First-principles data

| Compound | Space group | Theory | Electron-phonon resistivity at 300 K [μΩ cm] | lab value |
|---|---|---|---|---|
| Sc4PdPt2Zn | #166 | PBEsol+SOC | 41.0 | - |
| Ta2GaC MAX phase | #194 | PBEsol+SOC | 20.0 | - |
| SnTaS2 | #194 | PBEsol+SOC | 29.0 | - |
| SrAuAl | #198 | DFT-r2SCAN | 32.0 | - |
| LaGe5 | #71 | DFT-r2SCAN | 37.0 | - |
| NiAl3 | Pnma | DFT-r2SCAN | 14.0 | resistivity = 28.8 μΩ cm (298 K, printed as conductivity) |
| La3PbC | #221 | PBEsol+SOC | 120.0 | - |
| ScAu4 | #87 | DFT-r2SCAN | 11.0 | - |
| SmRh3C | #221 | DFT-r2SCAN | 22.0 | - |
| Hf2Pd | #139 | PBEsol+SOC | 16.0 | - |
| SmPdZn | P-62m | DFT-r2SCAN | 54.0 | - |
| Y3Ir2AuIn3 | #189 | DFT-r2SCAN | 43.0 | - |